DFT results

## the gas-phase reaction Si(GeH3)Cl3 → SiCl3 + GeH3
ωB97M-V//PBE0-D3(BJ) results
reaction enthalpy for bond cleavage at 298 K: 307.6 kJ mol⁻¹
ΔG_rxn at 298 K and 1 bar: 258 kJ mol⁻¹
ΔG_rxn at 500 K and 1 bar: 223 kJ mol⁻¹
ΔG_rxn at 700 K and 1 bar: 189 kJ mol⁻¹

## the gas-phase reaction AlF(OH)2 → AlF(OH) + OH
ωB97M-V//PBE0-D3(BJ) in PySCF results
remark: not checked against measurements
reaction enthalpy for bond cleavage at 298 K: 539.1 kJ mol⁻¹

## gas-phase reaction W(O)Me4 → W(O)Me3 + Me
r2SCAN-D4//PBE0-D3(BJ) results
reaction enthalpy for bond cleavage at 298 K: 177.6 kJ mol⁻¹

## the gas-phase reaction Fe(allyl)2 → Fe(allyl) + allyl
ωB97M(2)//PBE0-D3(BJ) results
remark: not checked against measurements; far from the other functionals; a ground state's spin is unsure
reaction enthalpy for bond cleavage at 298 K: 384.4 kJ mol⁻¹